Simulation summary

PET-MAD-S 1.6+D3(BJ) (machine-learned potential) gives ordered Mg0.375Cd0.625Te (Amm2) (Amm2-type order, 38% pairs of dissimilar atoms) an E − E(Amm2 order, 54% unlike pairs) of 1.312 meV/atom.